Simulation summary

vacancy-compensated Ga-doped Pca2₁ ZrO₂, Ga on 6.25% of cation sites and vacancies on 1.56% of O sites, -2% biaxial strain relative to the polar phase's (001) plane, lowest-energy orientation for this phase, one Zr₃₀Ga₂O₆₃ SQS cell / r²SCAN+rVV10 / effective coordination number (ECN) of Ga 5.0 / mean bond length of gallium atoms 1.964 Å / effective coordination number (ECN) of Zr 6.6 / mean bond length of zirconium atoms 2.138 Å / effective coordination number (ECN) of O 3.3 / mean bond length of oxygen atoms 2.126 Å
methanol on clean Nb(110), coverage 0.81 per nm², reacted: split into CH3O (on Nb) and H (on Nb), 1 O-H bond opened / vdW-DF2 (remark: the same calculation in r2SCAN+rVV10 missed its lab check; other products may be lower) / ΔE_ads, reactive, from the gas phase (exothermic < 0) -2.98 eV
initially bare α-quartz SiO2(0001), closed by siloxane bridges, after replacing 2.8 O per nm² by S, A = 1.44 nm² per surface cell / HSE06//r²SCAN+rVV10 / E_VBM − E_vac for the upper half of the slab -7.14 eV / conduction band minimum of the slab's upper half relative to vacuum -1.99 eV
bulk ZnSe (F-43m) in which 3.12% of the selenium sites are occupied by nitrogen (impurity density 6.9×10²⁰ cm⁻³), neutral dopants arranged periodically, fixed undoped r2SCAN cell, without spin-orbit interaction / HSE06 on r²SCAN geometries (remark: not checked against measurements) / change in VBM energy due to doping, with the host atom cores as reference 0.045 eV / Bloch character retained by the valence band edge 96 % / N-projected weight of the valence-band edge 2.5 % / conduction-band shift ΔE_c relative to the undoped crystal, aligned at the host cores -0.109 eV / band-unfolding weight of the CBM state 96 % / atom-projected weight of N at the conduction band edge E_C 2.4 %
an extra W atom in amorphous Cu50Zr50, relaxed from the largest voids, mean over sites / DFT-r2SCAN (remark: a learned potential made the glass) / magnetic moment of W at rest (not at a saddle point) 0 Bohr magnetons / nearest-neighbour distance from W at its equilibrium position 2.56 Å
bare Ag(111) substrate, ordered monolayer of the alkyne C20H38 (R-C≡CH → RCC* + ½ H2, R = octadecyl), 2-molecule cell, 5.56 molecules/nm² / rev-vdW-DF2 (remark: not checked against measurements) / energy change per molecule on reaction of the gas with the uncoated surface (negative if energy is released) -1.54 eV / grafting energy per unit area from the vapour onto the ungrafted surface (negative = favourable) -8.6 eV/nm² / work function Φ of the uncoated substrate 4.77 eV
WC (space group P-6m2), WC-type structure, in hydrostatic tension / DFT-PBEsol (remark: past the first instability in r2SCAN) / stress under hydrostatic tension at 12% mean linear strain 65.5 GPa / stress under hydrostatic tension at 14% mean linear strain 67.0 GPa / stress under hydrostatic tension at 16% mean linear strain 67.2 GPa / stress under hydrostatic tension at 18% mean linear strain 66.4 GPa / stress under hydrostatic tension at 20% mean linear strain 64.8 GPa
fcc Cu Σ5(310)[001] STGB (P on a host site at the boundary), one P per 0.20 nm² of grain boundary, 0 K tensile test along the boundary normal without Poisson contraction, 40-site bicrystal, smallest width 3.6 Å, boundary separation 12 Å, strain referenced to the pristine bicrystal length, tensile positive / DFT-PBEsol / tensile stress at 12% strain 10.8 GPa / tensile stress at 15% strain 9.8 GPa / tensile stress at 18% strain 10.1 GPa